Calculated properties

[CHGNet 0.3.0 (machine-learned potential)] TiNb3O8 (titanium niobium oxide) in Immm, #71, (001) biaxial strain, ε = -1%: E_strained − E_unstrained = 2.255 meV per atom, average in-plane stress (σxx + σyy)/2 (tensile > 0) = -3.282 GPa
[PBE] ordered Ti3Ga0.5Al0.5C in P4/mmm, #123 (remark: doubtful: it includes the strain energy of another functional's geometry): E_f = -0.6 eV/atom
[PBEsol] HfW2TiO8 in Cmmm, +0.5% uniaxial strain along [001]: average DOS within approximately ±0.4 eV of the Fermi level = 0.410 states/eV per atom, E_strained − E_unstrained = 0.249 meV per atom, uniaxial stress (tension positive) = 1.661 GPa
[r2SCAN] MoMnB4 (molybdenum manganese boride) in Pmmm, #47 (remark: doubtful: it includes the strain energy of another functional's geometry): E_f = -0.3 eV/atom
[SCAN] ordered Sn0.5Ge0.25Si0.25O2 in Cmmm, #65 (remark: doubtful: it includes the strain energy of another functional's geometry): E_f = -2.1 eV/atom
[MACE-MPA-0 (machine-learned potential)] Pt4IrAl3 intermetallic in P3m1, #156 (remark: without LO-TO splitting): highest phonon wavenumber at q = 0 (without LO–TO splitting) = 369 cm^-1
[LAK] ordered In0.25Al0.75N in Cm, #8, +3% uniaxial deformation along [010]: hole conductivity effective mass (directional harmonic mean) = 1.162 mₑ
[WC] PtMoS4 (platinum molybdenum sulfide) in P2/m, #10, P = 0.5 GPa: theoretical Eg = 0.0 eV
[rev-vdW-DF2] MgSnO2 (magnesium tin oxide) in P4mm, #99: E_f = -2.0 eV/atom
[LDA] vanadium diselenide (VSe2), 2D sheet, lattice fixed to that of NbSe2 (remark: doubtful): average DOS within approximately ±0.2 eV of the Fermi level = 0.831 states/eV per atom, spin polarization near the Fermi level = -1.16 %
[PBEsol] InGaSe2, sheet (remark: doubtful): CBM depth below vacuum = 4.2 eV
[r2SCAN] C40 chromium disilicide: length of lattice vector a = 4.366 angstrom, c-axis length = 6.316 angstrom, crystallographic density Dx = 5.167 g/cm3, mean distance to the closest neighbouring atom = 2.453 angstrom, shortest Si–neighbor distance in the first coordination shell = 2.452 angstrom, longest center-to-vertex distance in the Si coordination polyhedron = 2.525 angstrom [experimental value: a = 4.42, c = 6.35 Å (C40), density = 4910 kg/m³ (C40)]